Calculations on SiH3Cl on Si(100)-(2×1) bearing an OH–H pair on every dimer in the same-side (non-alternating) arrangement along the row (adsorbed as the whole molecule, 0.85 per square nanometre) with RPBE-D3//r²SCAN+rVV10 (remark: not checked against measurements) yield an adsorption energy, negative when adsorption is favourable of -0.34 eV.